We ran DFT (r2SCAN) on the (101) surface of Pt4AuCu (P4/mmm) (10.7 Å film) and found that its calculated band gap Eg is 0.00 eV.
We ran DFT (PBEsol) on SrReF6 (Fm-3m, #225) (remark: doubtful) and found that its reciprocal of the direction-averaged inverse hole effective mass is 7.646 m_e.
We ran DFT (PBEsol) on a Ga_{Al} center in Ti2Cu3Al (P63/mmc, #194) (site fraction 1/6) and found that its substitution energy is -0.07 eV.
We ran PET-OMat-S (machine-learned potential) on Nb6Mn7 (R-3m) and found that its elastic modulus C44 is 56.33 GPa, its νH is 0.362, its longitudinal wave speed cL in a polycrystal is 5.465 km/s, its transverse elastic wave velocity in the polycrystal is 2.541 km/s and its θD^el is 351.3 K.
We ran EAM (force field) on the (110) surface of Fe4Co3Pd (I41/amd) (8.1 Å film) and found that its surface energy γ is 1.70 J/m².
When an Al_{Zr}× center (site 5 of 5) in Zr12AgAl3 (P4/mmm, #123) (32-atom supercell) is calculated with OFR2, the density of states N(E) averaged over approximately EF ± 0.4 eV is 0.976 states/eV per atom.
When a Ru_{Al}× center (13-fold site) in RuGa2Al6 (P31m, #157) (27-atom supercell, referenced to the pure elements) is calculated with DFT (PBEsol), the E_f is 0.01 eV.
When Zr3O (R-3c, #167) is calculated with optPBE-vdW, the density of states N(E) averaged over approximately EF ± 0.2 eV is 0.453 states/eV per atom.
We ran vdW-DF on a (010) slab of Ca6Zn5Ga (Cmmm, #65) (film thickness 22.9 Å) (remark: doubtful: it includes the strain energy of another functional's geometry) and found that its surface energy γ is 0.87 J/m².
When YSc2N (R-3m, #166) is calculated with DFT (r2SCAN), the E_form is -0.98 eV per atom.
When a V_{Ag}× center (3-fold site) in Ag5Hg4P8Cl5 (C2/m, #12) (44-atom supercell, referenced to the pure elements) is calculated with r²SCAN+D3(BJ) (remark: doubtful: it includes the strain energy of another functional's geometry), the E_f is 1.43 eV.
We ran DFT (PBEsol) on a (001) slab of CaNiIn2 (Cmcm, #63) (film thickness 15.0 Å) and found that its density of states N(E) averaged over approximately EF ± 0.2 eV is 0.615 states/eV per atom.
We ran DFT (r2SCAN) on Ge substituting for Nb in palmierite-type Ba3Nb2O8 (R-3m) (1 in 4) and found that its substitution energy is 6.13 eV.
We ran hybrid DFT (HSE06) on Au6CuSn12 (R-3, #148) and found that its calculated band gap Eg is 0.00 eV.
We ran DFT (PBEsol) on a (001) slab of IrPTe (P213, #198) (film thickness 9.0 Å) and found that its surface energy γ is 1.30 J/m².
When an Al_{Nb} center in CuAu-type NbIr (12.5% Al-doped) is calculated with DFT (LDA), the density of states N(E) averaged over approximately EF ± 0.4 eV is 0.565 states/eV per atom.
We ran DFT (PBEsol) on BaSrSn4O6 (Amm2) (remark: doubtful: the cell and its end members may not have kept one structure) and found that its ΔE_mix vs. Cmcm BaSn2O3 and Cmcm SrSn2O3 is -1.798 meV/atom.
We ran PET-OMat-S+D3(BJ) (machine-learned potential) on a neutral W vacancy (next to 6 Se) in W3MoSSe7 (Cm) (24-atom cell, from the pure elements) and found that its E_f is 4.44 eV.
When Na3LiTi4Ir4Sn4 (P-43m) is calculated with SCAN+rVV10 (remark: doubtful: it includes the strain energy of another functional's geometry), the E_form is -0.58 eV per atom.
We ran DFT (r2SCAN) on a (001) slab of Fe4Co (Fmmm, #69) (film thickness 9.9 Å) and found that its max. atomic spin moment ms is 2.943 Bohr magnetons.
When a V_{Te}× center (site 1 of 3) in SnGeSeTe (P3m1, #156) (48-atom supercell) is calculated with DFT (LDA), the calculated energy separation between the highest filled and lowest empty states is 0.081 eV.
We ran vdW-DF-C09 on a (110) slab of MnAlSi (I4mm, #107) (film thickness 6.4 Å) and found that its calculated band gap Eg is 0.00 eV.
When the (110) surface of RuCo2Al3 (P4/mmm) (6.1 Å film) is calculated with HSE12, the calculated band gap Eg is 0.00 eV.
We ran OFR2 on a V_{Mg}× center in Mg2ZrPt9 (P4/mmm, #123) (24-atom supercell, referenced to the pure elements) (remark: doubtful: it includes the strain energy of another functional's geometry) and found that its E_f is 3.44 eV.
When a slab model of the (10-10) surface of Ca2Au6Sb (~11 Å thick, indexed on the ordered crystal's axes, outermost Au replaced by Cu) is calculated with HSE12s, the vacuum work function is 3.39 eV.
We ran BEEF-vdW on a V_{Se}× center (3-fold site) in Mn4CrSe8 (R-3m, #166) (26-atom supercell) and found that its density of states N(E) averaged over approximately EF ± 0.4 eV is 0.593 states/eV per atom, its spin polarization near EF is -16.79 %, its total magnetic moment per cell is 35.28 Bohr magnetons and its max. atomic spin moment ms is 3.999 Bohr magnetons.
We ran DFT (PBEsol) on ScNiGa4 (P21/m, #11) and found that its density of states N(E) averaged over approximately EF ± 0.4 eV is 0.302 states/eV per atom.
We ran DFT (r2SCAN) on a V_{Al}× center (site 6 of 6) in Al3NP2 (P3m1, #156) (48-atom supercell) (remark: doubtful: the moment doesn't fit the electron count, so bands are partly filled on this k-mesh) and found that its total magnetic moment per cell is 1.991 Bohr magnetons and its max. atomic spin moment ms is 0.437 Bohr magnetons.
We ran SevenNet-l3i5 (machine-learned potential) on CsAg2Cl3 (Cmcm, #63) and found that its E_form is -1.01 eV per atom.
We ran hybrid DFT (HSE06) on a Ga_{Si} center in silicon pyrophosphate (P21/c, #14) (site fraction 1/4) and found that its calculated largest Eg near the Fermi energy is 6.809 eV, its calculated energy separation between the highest filled and lowest empty states is 0.000 eV, its total magnetic moment per cell is 1 Bohr magnetons and its max. atomic spin moment ms is 0.099 Bohr magnetons.
When Sr6AsP2At3 (C2/m, #12) is calculated with BEEF-vdW, the bulk elastic modulus is 27 GPa.
When Ga substituting for Al (next to 2 P and 2 Sb) in In2AlPSb2 (Cm) (1 in 6) is calculated with rev-vdW-DF2 (remark: doubtful: it includes the strain energy of another functional's geometry), the substitution energy is 0.32 eV.